First-principles data

Formula; Symmetry; System; Theory; Energy relative to the unstrained cell [meV/atom]; Mean in-plane stress, positive in tension [GPa]
ordered InAs0.75Sb0.25; R3m; -1% (0001) biaxial strain; r2SCAN+SOC; 2.126; -1.147
ordered Si0.5Ge0.5; R-3m; -0.75% (0001) biaxial strain; Tersoff (force field); 1.513; -1.535